Calculations on a free-standing (100) film of 8 cation layers cut from tetragonal (P42/nmc) Hf0.5Zr0.5O2 (indexed on a 3.6 × 3.6 × 5.2 Å cell, Hf and Zr in alternate planes, with 3 NH3 taken up on each face per 37 Å² cell) with r²SCAN on r²SCAN+rVV10 geometries (remark: not checked against measurements; some molecules are loosely bound and turn easily; sensitive to the arrangement of H) yield an abs. face-to-face vacuum-level offset of 0.00 eV.